{"compound": "post-reactive complex for Ga(C2H5)3 + Si2H6 → GaH(C2H5)2 + CH3CH2SiH2SiH3 (ligand exchange, gas phase)", "system": "2S+1 = 1", "method": "r2SCAN-D4//ωB97X-D3(BJ)", "remark": "not checked against measurements", "H(298 K) − ΣH(free reactants, 298 K) [kJ/mol]": -38.2}
{"compound": "CH2C(C)C on the (10-15) surface of ruthenium", "method": "rev-vdW-DF2", "shortest C–Ru bond length between adsorbate and surface [Å]": 1.99, "r_max(C–C), adsorbate-internal bonds [Å]": 1.46, "internal C-H bond length of the adsorbate [Å]": 1.10}
{"compound": "gas-phase dissociative electron attachment e⁻ + 4-ClC6H4NH2 → C6H6N (SMILES Nc1cc[c]cc1) + Cl⁻", "system": "parent molecule: 4-chloroaniline", "method": "B2GP-PLYP-D3(BJ)//ωB97X-D3(BJ)", "remark": "not checked against measurements", "thermochemical threshold at 0 K [eV]": 0.67}
{"compound": "underdense amorphous InGaZnO4 of density 5.53 g/cm³", "system": "Zn atom (neighbours O at 1.91, 1.97, 1.97 and 2.07 Å; nearest metal In at 2.93 Å; 2.52 Å from the defect) at interstitial H (charge +1; as a hydroxyl; nearest metals Zn at 2.5 Å, Ga at 2.7 Å, In at 2.8 Å, Zn at 2.9 Å and Zn at 3.0 Å)", "method": "r2SCAN ΔSCF", "remark": "not checked against measurements; a learned potential made the glass; without the cell's charged background, about 0.2 eV higher per unit of positive charge", "Zn 2p core-level binding energy shift relative to the Zn average in the defect-free film [eV]": 0.39}